Q: What does r2SCAN give for a neutral O interstitial defect in Cd2Pb6SeTe7 (space group Pm) (32-atom cell, from the pure elements)?
A: The formation energy is -0.64 eV.

Q: What does r2SCAN give for a neutral In-on-Sb antisite (site 3 of 3) in Ga2In2PSb3 (space group P3m1) (32-atom cell, from the pure elements) (remark: doubtful)?
A: The formation energy is 1.17 eV.

Task: estimate the r2SCAN result for a neutral Ti vacancy (site 2 of 6) in NiPtTi6Si8 (space group Pm) (32-atom cell, from the pure elements) (remark: doubtful: it includes the strain energy of another functional's geometry).
Answer: formation energy 2.82 eV

Task: estimate the LDA result for a neutral N interstitial defect in WGeAs (space group C2/m) (36-atom cell, from the pure elements) (remark: doubtful: it includes the strain energy of another functional's geometry).
Answer: formation energy 0.77 eV

Task: estimate the HSE06 result for a neutral S vacancy in AlInS2 (space group I4/mcm) (32-atom cell, from the pure elements) (remark: doubtful: it includes the strain energy of another functional's geometry).
Answer: formation energy 3.38 eV

Q: What does PET-OMAD-S (machine-learned potential) give for a neutral Ga-on-Ir antisite (next to 8 Ga, 5 Ir and 1 Pt) in Ga4PtIr3 (space group P4/mmm) (32-atom cell, from the pure elements)?
A: The formation energy is 1.28 eV.

Task: estimate the LDA result for a neutral Te vacancy (site 3 of 4) in Zn2Cd3SeTe4 (space group R3m) (40-atom cell, from the pure elements) (remark: doubtful: it includes the strain energy of another functional's geometry).
Answer: formation energy 3.69 eV

Q: What does r2SCAN give for a neutral Li-on-Ti antisite (6-fold site) in Ti2FeLiO6 (space group R3) (40-atom cell, from the pure elements) (remark: not the ground state)?
A: The formation energy is 8.06 eV.

Q: What does LDA give for a neutral Te-on-Ge antisite in La4GePTe2 (space group P2/m) (32-atom cell, from the pure elements) (remark: doubtful: it includes the strain energy of another functional's geometry)?
A: The formation energy is -1.67 eV.

Q: What does MACE-MPA-0 (machine-learned potential) give for a neutral Al interstitial in AlAgBaH6 (space group F-43m) (36-atom cell, from the pure elements)?
A: The formation energy is 1.01 eV.

Q: What does GAM give for a neutral O interstitial defect in Al6Y (space group P4/nbm) (28-atom cell, Al-rich) (remark: doubtful: it includes the strain energy of another functional's geometry)?
A: The formation energy is -2.12 eV.

Task: estimate the PBEsol result for a neutral O interstitial in Mo2CaO4 (space group Cmcm) (42-atom cell, from the pure elements).
Answer: formation energy -1.25 eV

Q: What does r2SCAN give for a neutral Te interstitial in Ge2STe (space group Cc) (32-atom cell, from the pure elements) (remark: doubtful: it includes the strain energy of another functional's geometry)?
A: The formation energy is 2.39 eV.

Task: estimate the PET-OMat-S (machine-learned potential) result for a neutral Sn vacancy in Sn2CoY6 (space group P31m) (27-atom cell, from the pure elements) (remark: doubtful: it relaxed to a cell whose proportions differ from the given one's by over 8%).
Answer: formation energy 2.80 eV

Q: What does PBEsol give for a neutral Si vacancy in AuYSi (space group P63/mmc) (24-atom cell, from the pure elements)?
A: The formation energy is 2.05 eV.

Q: What does r2SCAN give for a neutral Sc vacancy (8-fold site) in AlCuAg2Sc4 (space group R-3m) (32-atom cell, from the pure elements)?
A: The formation energy is 2.12 eV.

Q: What does r²SCAN+D3(BJ)-ATM give for a neutral Al-on-P antisite in Al3Ga2PAs4 (space group R3m) (70-atom cell, from the pure elements)?
A: The formation energy is 3.35 eV.

Q: What does LAK give for a neutral Ar interstitial defect in AlCaAsO (space group P63mc) (32-atom cell, from the pure elements) (remark: doubtful: it includes the strain energy of another functional's geometry)?
A: The formation energy is 4.18 eV.

Task: estimate the PBEsol result for a neutral Zr vacancy (6-fold site) in Mo2Zr2C3 (space group R3m) (28-atom cell, from the pure elements).
Answer: formation energy 5.02 eV

Task: estimate the HSE06 result for a neutral Pt-on-Ge antisite in CaPt4Ge2 (space group P42/mnm) (28-atom cell, from the pure elements) (remark: doubtful: it includes the strain energy of another functional's geometry).
Answer: formation energy 1.47 eV

Q: What does PBEsol+D3(BJ) give for a neutral Li interstitial defect in Zn2SeTe (space group Cm) (36-atom cell, from the pure elements) (remark: doubtful: it includes the strain energy of another functional's geometry)?
A: The formation energy is 0.05 eV.

Q: What does PET-OMat-S (machine-learned potential) give for a neutral C interstitial defect in FeGe2 (space group P42/mnm) (24-atom cell, Ge-rich)?
A: The formation energy is 2.51 eV.

Q: What does r2SCAN give for a neutral Al-on-Ga antisite (next to 4 N) in Al6Ga2N7P (space group P3m1) (48-atom cell, from the pure elements)?
A: The formation energy is -1.90 eV.

Q: What does HSE06 give for a neutral Li interstitial defect in PdK2O2 (space group Cmc21) (30-atom cell, from the pure elements) (remark: doubtful: it includes the strain energy of another functional's geometry)?
A: The formation energy is 1.18 eV.

Task: estimate the PBEsol result for a neutral P vacancy (site 6 of 7) in Ga8P7As (space group P3m1) (48-atom cell, from the pure elements) (remark: doubtful).
Answer: formation energy 3.40 eV

Task: estimate the MACE-MPA-0 (machine-learned potential) result for a neutral Te vacancy (next to 2 Cd and 2 Mg) in Mg2Cd2HgTe5 (space group C2) (30-atom cell, from the pure elements).
Answer: formation energy 2.82 eV

Task: estimate the r²SCAN+rVV10 result for a neutral Mg vacancy in ZrY2MgO6 (space group P21/c) (40-atom cell, from the pure elements).
Answer: formation energy 10.14 eV

Task: estimate the MACE-MPA-0 (machine-learned potential) result for a neutral Rh vacancy in Zn4RhSc (space group F-43m) (24-atom cell, from the pure elements).
Answer: formation energy 3.10 eV

Task: estimate the PBEsol result for a neutral Zr-on-Nb antisite in ZrTiNbN3 (space group C2/c) (36-atom cell, from the pure elements).
Answer: formation energy -1.32 eV

Q: What does r²SCAN+D3(BJ) give for a neutral Se vacancy (site 4 of 4) in Sn2Hf3S2Se8 (space group P-3m1) (45-atom cell, from the pure elements)?
A: The formation energy is 4.04 eV.

Task: estimate the PET-OMAD-S (machine-learned potential) result for a neutral Mo vacancy (next to 8 Mo) in VMo8 (space group I4/mmm) (27-atom cell, Mo-rich).
Answer: formation energy 3.17 eV

Q: What does r2SCAN give for a neutral Y vacancy in ZnNi4Y2As3 (space group P-4m2) (30-atom cell, from the pure elements)?
A: The formation energy is 4.24 eV.